| compound | space group | theory | modulus of rigidity [GPa] | Young's modulus [GPa] |
|---|---|---|---|---|
| GaN₄PZn₂ | P2₁, No. 4 | r²SCAN | 107 | 272 |
| Ba₂₄O₃₁RuSZr₃ | P4mm, No. 99 | r²SCAN | 35 | 91 |